Computed values

We ran PBEsol on IrRh5Pt2Al8 intermetallic (Fmmm) and found that its energy of formation is -1.03 eV per atom. We ran MACE-MPA-0 (machine-learned potential) on the Te_I defect in MgH4O2I2 (C2/m) (1 in 6) (remark: doubtful) and found that its substitution energy is 1.45 eV. We ran r2SCAN on Ni substituting for Cu in CaCuSn (P4/nmm) (1 in 8) and found that its lattice constant a is 4.486 Å, its lattice constant c is 6.890 Å, its mean distance from the doped site to its 4 nearest neighbours is 2.602 Å and its change in volume per atom is -0.424 %. We ran HSE06 on the (001) face of Co2Ag2Cu intermetallic (C2/m) (16.6 Å film) and found that its work function is 4.04 eV.